Computed values

* amorphous HfO2 with 6.7 OH/nm², reaction [C4H9S]* + GaMe3 → Me* + [C4H9S]GaMe2 (GaMe3 = trimethylgallium) at a full inhibitor layer of butanethiol (bound by BuSH + OH* → C4H9S* + H2O; 3.3 per nm²), less one molecule per cell,, 1.19 nm² supercell, gas pressure 10 Pa: transition-state theory on ωB97M-V//r2SCAN+rVV10 (remark: not checked against measurements; no saddle was found; one patch of a glass that a learned potential made; the products lie above the transition state; with estimated vibrations) log10 of the net rate per site in s⁻¹, ignoring competing reactions (150 °C) -16.6, log10 of the net rate per site in s⁻¹, ignoring competing reactions (250 °C) -12.3, log10 of the net rate per site in s⁻¹, ignoring competing reactions (350 °C) -9.4
* bare Ru(0001), reaction Ru(EtCp)2 → C14H17Ru* + H* (by C-H scission; Ru(EtCp)2 = bis(ethylcyclopentadienyl)ruthenium) at a full inhibitor layer of butyl(dimethylamino)dimethylsilane (bound by SiMe2(nBu)(NMe2) → SiC8H20N* + ½ H2; 1.9 per nm²), 1.57 nm² cell, gas at 10 Pa: transition-state theory on optB88-vdW//r2SCAN+rVV10 (remark: not checked against measurements; an unconfirmed saddle; assumes that the H is carried off; the inhibitors move aside, over an unknown barrier; with estimated vibrations) log10 of the net rate per site in s⁻¹, ignoring competing reactions (150 °C) -1.6, log10 of the net rate per site in s⁻¹, ignoring competing reactions (250 °C) -1.6, log10 of the net rate per site in s⁻¹, ignoring competing reactions (350 °C) -1.6
* pristine W(110), reaction MoO2Cl2 → MoOCl2* + O* at a full inhibitor layer of ethanol (bound by EtOH → C2H5O* + ½ H2; 6.7 per nm²), less one molecule per cell,, 1.48 nm² supercell, gas pressure 10 Pa: transition-state theory on rev-vdW-DF2//r2SCAN+rVV10 (remark: not checked against measurements; from a constrained structure, not a true saddle; other bonds change too; the adsorbed precursor is ionized, so this holds only at about one per cell; the reference layer relaxed to a lower form; the top may be a constrained point on the way into the layer; the top of the way in, as none of the reaction's own was located; with estimated vibrations) log10 of the net rate per site in s⁻¹, ignoring competing reactions (250 °C) 4.1, log10 of the net rate per site in s⁻¹, ignoring competing reactions (400 °C) 3.6, log10 of the net rate per site in s⁻¹, ignoring competing reactions (550 °C) 2.9
* amorphous SiO2 with 4.1 OH/nm², reaction O-H* + GaMe3 → O-GaMe2* + CH4 (GaMe3 = trimethylgallium) at a full inhibitor layer of (dimethylamino)trimethylsilane (bound by SiMe3(NMe2) + H* → SiC3H9* + C2H7N; 2.8 per nm²), less one molecule per cell,, 1.45 nm² supercell, gas pressure 10 Pa: transition-state theory on ωB97M-V//r2SCAN+rVV10 (remark: not checked against measurements; one patch of a glass that a learned potential made; the slab has a lower form; with estimated vibrations) log10 of the net rate per site in s⁻¹, ignoring competing reactions (150 °C) -5.6, log10 of the net rate per site in s⁻¹, ignoring competing reactions (250 °C) -4.9, log10 of the net rate per site in s⁻¹, ignoring competing reactions (350 °C) -4.4
* pristine Cu(111), reaction Al(iBu)3 → C12H26Al* + H* (by C-H scission; Al(iBu)3 = triisobutylaluminium) at a full inhibitor layer of aniline (bound by aniline → C6H6N* + ½ H2; 5.4 per nm²), less one molecule per cell,, 1.48 nm² supercell, gas pressure 10 Pa: transition-state theory on r2SCAN+rVV10 (remark: not checked against measurements; assumes that the H is carried off; with estimated vibrations) log10 of the net rate per site in s⁻¹, ignoring competing reactions (150 °C) -11.3, log10 of the net rate per site in s⁻¹, ignoring competing reactions (250 °C) -9.6, log10 of the net rate per site in s⁻¹, ignoring competing reactions (350 °C) -8.4
* TiN(111) with a full layer of O in the places of the next N, and H on one O in three, carrying the product of O-H* + WCl5 → O-WCl4* + HCl, reaction WCl4* + H2 → WHCl3* + HCl, 0.93 nm² supercell, gas pressure 10 Pa: transition-state theory on optB88-vdW//r2SCAN+rVV10 (remark: not checked against measurements; a lower path may exist; the precursor's own reaction is doubtful) log10 of the net rate per site in s⁻¹, ignoring competing reactions (150 °C) -11.1, log10 of the net rate per site in s⁻¹, ignoring competing reactions (250 °C) -8.3, log10 of the net rate per site in s⁻¹, ignoring competing reactions (350 °C) -6.4, log10 of the net rate per site in s⁻¹, ignoring competing reactions (450 °C) -5.1